DFT results

clean m-ZrO2(-111), surface Zr atom (bonded to 6 O and H, and to C of the adsorbate; 1.5 Å below the adsorbate-free surface's top heavy atom) beside intact adsorbed Hf(NEtMe)4, surface coverage 0.75 nm⁻² / r2SCAN+rVV10 / shortest Zr–O bond length 2.07 Å / max. Zr-O bond distance 2.15 Å / Zr–H bond length 2.28 Å / Zr–C bond length to the adsorbate 2.91 Å
Si–Si bond cleavage in the silicon cluster model SiH2(SiH3)-SiH3 by HF2⁻ in the presence of NH4⁺ in aqueous solution, associative route in 1 M pre-associated etchant with 3 extra explicit solvent waters / r2SCAN-D4/SMD//B3LYP-D4 (remark: this method missed its lab check) / ΔGRC relative to isolated reactants (T = 25 °C) 28.1 kJ/mol / ΔG(separated reactants → TS1) for Si-F formation with 2 H transfers at 25 °C 72.9 kJ/mol / ΔGIM relative to the sum of the isolated reactants (adduct intermediate, T = 25 °C) 65.7 kJ/mol / free-energy change at 25 °C on going from the separated reactants to the second transition state (in which Si–Si breaks and H is transferred) 106.5 kJ/mol / ΔG of the product complex vs. separated reactants (25 °C) -44.0 kJ/mol
reaction Ru(C6H6)(chd)* → Ru(cyclo[CCHCHCHCHCH])(chd)* + H* on Ru(0001) precovered with 7.5 NH per nm², 1.59 nm² cell, chd: 1,3-cyclohexadiene / RPBE//rev-vdW-DF2 (remark: the reactant is unbound in this method, so this means little) / transition-state energy relative to the adsorbed reactant 1.43 eV
diamond-cubic Ge (Fd-3m), vacancy of Ge, net spin 1 μB at charge -1 and 2 μB at charge -2, in a metastable form at charge -1 / HISS (remark: the spin is unsure) / generalised configuration coordinate offset ΔQ between the -1 and -2 charge states 2.91 amu^½ Å / largest atomic displacement between the -1 and -2 charge states 0.27 Å
gaseous BrF3, name: bromine trifluoride / binary-encounter-Bethe (BEB) theory on Hartree-Fock orbitals with an ωB97M-V threshold (remark: not checked against measurements) / total electron impact ionisation cross-section at 200 eV 5.47 Å² / total electron impact ionisation cross-section at 500 eV 3.59 Å² / total electron impact ionisation cross-section at 1000 eV 2.28 Å²
*SiI3N(C(CH3)(NCH3))(CH3) → *Me-amd + *SiI3 on NiSi(111) (Ni/Si-term.), Me-amd: N,N'-dimethylacetamidinate / rev-vdW-DF2 (remark: not checked against measurements; a lower, chelated state may have been missed) / reaction energy with each species adsorbed separately -1.98 eV
gas-phase reaction CH3I → CH3 + I / ωB97M(2)//PBE0-D3(BJ) / reaction enthalpy for bond cleavage at 298 K 235.6 kJ/mol
the reaction AlFI* → AlF* + I* on Al-terminated Al3Ta(110) / r2SCAN+rVV10//rev-vdW-DF2 (remark: this method puts whole depositions too far uphill) / reaction energy with each species adsorbed separately 0.62 eV